Computed values

Task: estimate the r2SCAN meta-GGA result for Co5Ge2PdSi [Amm2].
Answer: calculated band-gap energy 0.00 eV

Q: What does GLLB-SC give for HfZr4O10 [I4/m]?
A: The calculated minimum direct band gap is 6.437 eV.

Task: estimate the DFT (PBEsol) result for Au3CsO2 [P-3m1].
Answer: hole eff. mass (directional harmonic avg.) 0.468 m_0, polycrystalline shear modulus in the Voigt-Reuss-Hill approximation 4.03 GPa, Young's modulus (Voigt–Reuss–Hill average) 10.90 GPa, elastic stiffness constant C11 27.78 GPa and elastic stiffness constant C12 15.41 GPa

Task: estimate the DFT (PBEsol) result for wurtzite aluminum phosphide [P63mc] (biaxially strained by +2% in the (0001) plane) (remark: without LO-TO splitting).
Answer: highest optical phonon frequency at Γ 416 1/cm

Task: estimate the DFT (PBEsol) result for Mg2O3Zn [C2/m] (biaxially strained by -2% in the (001) plane).
Answer: a-axis length 9.288 Å, b-axis length 4.145 Å, cell length c 6.042 Å, density ρ 4.856 g cm⁻³, mean nearest-neighbor separation 2.069 Å and shortest bond length from Mg to its first coordination sphere 2.064 Å

Task: estimate the r2SCAN meta-GGA result for Te3MoO12 [P4/mmm].
Answer: electron effective mass m* 0.37 m_0

Q: What does PET-MAD-S 1.6 (machine-learned potential) give for GaAlN2 [P3m1]?
A: The average volume per atom is 10.9 Å^3/atom.

Q: What does r2SCAN meta-GGA give for AuBe [Pm-3m]?
A: The ΔEf is -0.11 eV/atom.

Task: estimate the DFT (PBE) result for strontium hafnate [Pm-3m] (with the lattice vectors of SrMoO3) (remark: doubtful).
Answer: incompressibility 265 GPa

Q: What does rSCAN give for AuMgPd6 [P4/mmm]?
A: The D(E) averaged from about 0.2 eV below to about 0.2 eV above EF is 0.949 states/eV per atom.

Task: estimate the PET-MAD-S 1.6 (machine-learned potential) result for AlLuNiRe [F-43m].
Answer: average volume per atom 15.7 Å^3/atom

Task: estimate the HSE06 hybrid DFT result for SnSi3Ge4 [Amm2] (+2.4% biaxial strain in the (001) plane).
Answer: calculated minimum direct band gap 0.539 eV